Calculated properties

crystal; space group; system; method; ΔE_f [eV]
In2TeSe; Pm; neutral Se vacancy, Se-rich; r2SCAN; 2.58
hexagonal Al4GeC4; P63mc; neutral Al-site vacancy (VAl), Al-rich limit; r2SCAN; 3.59
rhombohedral tantalum niobium carbide (TaNbC2); R-3m; neutral C-site vacancy (VC), C-rich limit; r2SCAN; 0.35
orthorhombic aluminium niobate; Pbcn; neutral O-site vacancy (VO), O-rich limit; r2SCAN; 6.48
rhombohedral calcium cadmium titanium oxide (CaCdTi2O6); R3; neutral O-site vacancy (VO), O-rich limit; r2SCAN; 4.79
Ni3Zn; Pm-3m; neutral Ni vacancy, Ni-rich; r2SCAN; 1.41
trigonal magnesium zirconium chloride (MgZrCl6); P-31c; neutral Cl-site vacancy (VCl), Cl-rich limit; r²SCAN+rVV10; 4.10
Sr2GeO4; P21/c; neutral O vacancy, O-rich; HSE06; 3.76
monoclinic rubidium copper thorium sulfide (Rb2Cu2ThS4); C2/m; neutral Cu-site vacancy (VCu), Cu-rich limit; r2SCAN; 0.69
tetragonal BiAg2SbSe4; I-4m2; neutral Bi-site vacancy (VBi), Bi-rich limit; r²SCAN+rVV10; 1.00
monoclinic magnesium mercury selenide (Mg2HgSe3); Cc; neutral Mg-site vacancy (VMg), Mg-rich limit; r²SCAN+rVV10; 4.98
rhombohedral ScMg2SbO6; R3; neutral Sc-site vacancy (VSc), Sc-rich limit; r²SCAN+rVV10; 14.65